Calculations on wurtzite MgTe with DD-RSH-CAM with spin-orbit coupling yield a computed excess of the least direct gap over the band gap by DD-RSH-CAM of 0.00 eV.
Calculations on chalcopyrite CuGaSe₂ (I-42d) with DD-RSH-CAM with spin-orbit coupling yield a computed excess of the least direct gap over the band gap by DD-RSH-CAM of 0.00 eV.
With DD-RSH-CAM with spin-orbit coupling, we obtain for monoclinic TlPaOCl₄ (C2/m) a computed excess of the least direct gap over the band gap by DD-RSH-CAM of 0.07 eV.
Calculations on monoclinic CdSnSiO₅ (C2/c) with DD-RSH-CAM with spin-orbit coupling yield a computed excess of the least direct gap over the band gap by DD-RSH-CAM of 0.08 eV.
Calculations on tetragonal InAlSb₂ (P-4m2) with DD-RSH-CAM with spin-orbit coupling yield a computed excess of the least direct gap over the band gap by DD-RSH-CAM of 0.00 eV.
Calculations on wurtzite BeS (P63mc) with DD-RSH-CAM yield a computed excess of the least direct gap over the band gap by DD-RSH-CAM of 1.61 eV.
With DD-RSH-CAM with spin-orbit coupling, we obtain for orthorhombic RbAgSe (Cmcm) a computed excess of the least direct gap over the band gap by DD-RSH-CAM of 0.50 eV.
With DD-RSH-CAM with spin-orbit coupling, we obtain for trigonal KAcPo₂ (P-3m1) a computed excess of the least direct gap over the band gap by DD-RSH-CAM of 0.35 eV.
Calculations on rhombohedral KBaTiTaO₆ (R3m) with DD-RSH-CAM with spin-orbit coupling yield a computed excess of the least direct gap over the band gap by DD-RSH-CAM of 0.00 eV.
With DD-RSH-CAM with spin-orbit coupling, we obtain for orthorhombic NaCaIBr₂ (Cmcm) a computed excess of the least direct gap over the band gap by DD-RSH-CAM of 0.03 eV.
Calculations on Cs2AgSbCl6 double perovskite (Fm-3m) with DD-RSH-CAM with spin-orbit coupling yield a computed excess of the least direct gap over the band gap by DD-RSH-CAM of 1.06 eV.
With DD-RSH-CAM, we obtain for tetragonal K₂MgH₄ (I4/mmm) a computed excess of the least direct gap over the band gap by DD-RSH-CAM of 0.39 eV.
With DD-RSH-CAM with spin-orbit coupling, we obtain for tetragonal Na₂TlTaSe₄ (I-42m) a computed excess of the least direct gap over the band gap by DD-RSH-CAM of 0.07 eV.
Calculations on BaHgSiTe4 (I-4) with DD-RSH-CAM with spin-orbit coupling yield a computed excess of the least direct gap over the band gap by DD-RSH-CAM of 0.00 eV.
With DD-RSH-CAM with spin-orbit coupling, we obtain for chalcopyrite CdSiAs2 (I-42d) a computed excess of the least direct gap over the band gap by DD-RSH-CAM of 0.00 eV.
Calculations on α-HfNI with DD-RSH-CAM with spin-orbit coupling yield a computed excess of the least direct gap over the band gap by DD-RSH-CAM of 0.00 eV.